Calculations on TlGeBrI2 [Cm] with DFT (PBEsol) yield a mean Tl-site bond distance (CN = 12) of 4.080 Å.